DFT results

| compound | symmetry | case | functional | formation enthalpy [eV] |
|---|---|---|---|---|
| RuIrSbTeS₂ | P2₁ | neutral point defect V_S, S-rich | r²SCAN+rVV10 | 3.62 |
| Zr₁₅WO₉N₁₆ | P1 | neutral point defect V_N, N-rich | r²SCAN | 2.04 |
| SrLa2Al3O9 | P4/mmm | neutral O vacancy, O-rich | r²SCAN | 0.04 |
| LiBiS₂ | Fdd2 | neutral point defect V_Bi, Bi-rich | r²SCAN | 2.43 |
| Sr(VO)₂(AsO₄)₂ | P2₁2₁2₁ | neutral point defect v_As, As-rich | r²SCAN+U | 4.10 |
| ordered Ga₀.₅Al₀.₅S | C2/c | neutral point defect V_Ga, Ga-rich | r²SCAN+rVV10 | 0.55 |
| Zn2PbSi6As8 | P4332 | neutral Zn vacancy, Zn-rich | r²SCAN | 1.72 |
| CuVS₃ | Pmn2₁ | neutral point defect v_Cu, Cu-rich | r²SCAN | 1.65 |
| A-site-ordered perovskite LaCu₃V₄O₁₂ | - | neutral point defect v_O, O-rich | r²SCAN | 3.84 |
| NaBiS2 | R-3m | neutral Bi vacancy, Bi-rich | r²SCAN+rVV10 | 4.19 |
| KScZr₂N₄ | R-3m | neutral point defect V_N, N-rich | PBEsol | 3.18 |
| AgCuAl₂O₄ | P-6m2 | neutral point defect V_O, O-rich | HSE06 | 4.84 |